Calculated properties

- 4H-carborundum (P6$_{3}$mc), chlorine-on-carbon substitution paired with a gallium-on-silicon substitution, 4H polytype, charge +1, spin 1/2, on the hexagonal site of C and the hexagonal site of Si, about Cs symmetry, nucleus: Si with 3 C at 1.83 Å, 1 Cl at 2.47 Å and 3 Si at 2.62 to 2.63 Å, with the most spin: PBEsol on HSE06 geometries (remark: the isotropic part lacks core polarization) isotropic ²⁹Si hyperfine coupling a -84.0 MHz, axial ²⁹Si hyperfine coupling b (A∥ = a + 2b) -37.1 MHz